DFT results

Within r²SCAN+rVV10, cerium-doped ZrO2 in the polar Pca2_1 phase, Ce on 6.25% of cation sites ((111) film at 0% biaxial strain, one quasi-random Zr30Ce2O64 cell) is found to have a density of 6.095 g/cm³ and an effective polar phonon frequency of 297 cm-1.